{"compound": "reaction TiCpCl3* → TiCl3* + (Cp)* on Al-terminated γ-TiAl(110) precovered with 5.8 C2H5 per nm²", "system": "1.37 nm² cell", "method": "rev-vdW-DF2", "remark": "this method missed its lab check on clean surfaces' barriers; the surface itself rearranges; the layer rearranges into a higher form than its reference, and a lower one may exist; may include a further rebuilding of the surface; only an estimate, as no saddle converged", "activation barrier from the adsorbed reactant [eV]": 3.86, "energy of the transition state relative to the gas-phase reactant [eV]": 3.29}
{"compound": "adsorbate-free α-Al2O3(0001)", "system": "band of the antisymmetric N-C stretch of CH3 bonded to N (the higher in wavenumber of 2 such; one mode per cell) at the reacting site after the step SiMe2(NMe2)2 → SiMe2(NMe2)* + NMe2*, 1.4 nm² cell", "method": "r2SCAN+rVV10", "remark": "not checked against measurements; other bonds also changed, which the equation doesn't show; the product may have lower forms", "infrared intensity (per cell, field normal to the surface) [km/mol]": 0.0}
{"compound": "A-type La2O3", "system": "C replacing O, net spin 0 μB at charge +6 and 1 μB at charge +5, in a metastable form at charge +5", "method": "DD-r2SCAN", "remark": "it has rearranged away from the named sites; one charge is never the lowest (negative U); an unsure charge correction; one vibration describes it poorly; from an extrapolated curve; such barriers missed their lab check, and real ones can be far lower", "classical capture barrier from the configuration-coordinate curves (electron capture at charge +6) [eV]": 0.69}
{"compound": "amorphous InGaZnO4 surface with 6.9 OH groups per nm²", "system": "band of the Ga-O stretch of OH bonded to Ga and W (mixed with the antisymmetric W-F stretch of F bonded to W; Ga-F stretch of F bonded to Ga and W; one mode per cell) at the reacting site before the step O-WF5* + H2O → O-WF4(OH)* + HF (earlier: WF6 binds at O-H and loses F as HF), 1.2 nm² cell", "method": "r2SCAN+rVV10", "remark": "such values missed their lab check in r2SCAN+rVV10; one small patch, and a learned potential made the glass", "harmonic wavenumber [cm-1]": 589}